Calculated properties

troilite (FeS) [P-62c] by DFT (r2SCAN) → number of electrons in occupied 3d states per Fe atom 6.5, band center ε_3d − E_VBM of occupied Fe states -3.06 eV, number of electrons in occupied 3p states per S atom 4.9, band center ε_3p − E_VBM of occupied S states -4.12 eV
SrPt2InGe [P4/nmm] by DFT (r2SCAN) → number of electrons in occupied 4s states per Ge atom 1.5, E_F-referenced center of mass of the occupied Ge 4s partial DOS -9.26 eV, number of electrons in occupied 4p states per Ge atom 3.0, E_F-referenced center of mass of the occupied Ge 4p partial DOS -3.92 eV
Pd7GaP2Te2 [I4/mmm] by DFT (r2SCAN) → number of electrons in occupied 3p states per P atom 3.4, E_F-referenced center of mass of the occupied P 3p partial DOS -4.11 eV, number of electrons in occupied 5s states per Te atom 1.8, E_F-referenced center of mass of the occupied Te 5s partial DOS -11.55 eV, number of electrons in occupied 5p states per Te atom 4.1, E_F-referenced center of mass of the occupied Te 5p partial DOS -3.39 eV
Tl2HgUBr6 [P1] by r2SCAN+U → number of electrons in occupied 6s states per Tl atom 2.0, band center ε_6s − E_VBM of occupied Tl states -3.78 eV, number of electrons in occupied 6p states per Tl atom 0.8, number of electrons in occupied 5d states per Hg atom 10, band center ε_5d − E_VBM of occupied Hg states -4.27 eV, number of electrons in occupied 6d states per U atom 2.2
Ca3Ni7Zn2 [R-3m] by DFT (r2SCAN) → number of electrons in occupied 3d states per Ni atom 9.0, E_F-referenced center of mass of the occupied Ni 3d partial DOS -1.61 eV, number of electrons in occupied 3d states per Zn atom 10, E_F-referenced center of mass of the occupied Zn 3d partial DOS -7.45 eV
Hf4Zr3N8 [C2/m] by DFT (r2SCAN) → number of electrons in occupied 5d states per Hf atom 2.2, E_F-referenced center of mass of the occupied Hf 5d partial DOS -4.77 eV, number of electrons in occupied 4d states per Zr atom 2.3, E_F-referenced center of mass of the occupied Zr 4d partial DOS -4.37 eV, number of electrons in occupied 2p states per N atom 4.1, E_F-referenced center of mass of the occupied N 2p partial DOS -4.85 eV
Ba2NiBr6 [P2_1/c] by r2SCAN+U+rVV10 → number of electrons in occupied 5p states per Ba atom 6.0, band center ε_5p − E_VBM of occupied Ba states -11.43 eV, number of electrons in occupied 3d states per Ni atom 8.3, band center ε_3d − E_VBM of occupied Ni states -3.24 eV, number of electrons in occupied 4p states per Br atom 5.7, band center ε_4p − E_VBM of occupied Br states -1.48 eV
La7SnCl12 [R-3] by r2SCAN+rVV10 → number of electrons in occupied 5p states per Sn atom 3.0, E_F-referenced center of mass of the occupied Sn 5p partial DOS -1.97 eV, number of electrons in occupied 3p states per Cl atom 5.4, E_F-referenced center of mass of the occupied Cl 3p partial DOS -6.06 eV
ScIr2Ga3 [Cmcm] by DFT (r2SCAN) → number of electrons in occupied 3d states per Sc atom 1.7, E_F-referenced center of mass of the occupied Sc 3d partial DOS -2.38 eV, number of electrons in occupied 5d states per Ir atom 8.1, E_F-referenced center of mass of the occupied Ir 5d partial DOS -3.23 eV, number of electrons in occupied 4s states per Ga atom 1.1, E_F-referenced center of mass of the occupied Ga 4s partial DOS -7.33 eV
Cs2Pd3S4 [Fmmm] by r2SCAN+rVV10 → number of electrons in occupied 5p states per Cs atom 6.0, band center ε_5p − E_VBM of occupied Cs states -8.43 eV, number of electrons in occupied 4d states per Pd atom 8.9, band center ε_4d − E_VBM of occupied Pd states -2.50 eV, number of electrons in occupied 3p states per S atom 4.7, band center ε_3p − E_VBM of occupied S states -2.92 eV
Rb2Y2HfS6 [C2/m] by r2SCAN+rVV10 → number of electrons in occupied 4p states per Rb atom 6.0, band center ε_4p − E_VBM of occupied Rb states -10.18 eV, number of electrons in occupied 4d states per Y atom 1.8, number of electrons in occupied 5d states per Hf atom 2.5, number of electrons in occupied 3p states per S atom 4.8, band center ε_3p − E_VBM of occupied S states -1.68 eV
Na2TlInSe4 [I-4] by r2SCAN+rVV10 → number of electrons in occupied 4p states per Se atom 4.7, band center ε_4p − E_VBM of occupied Se states -1.51 eV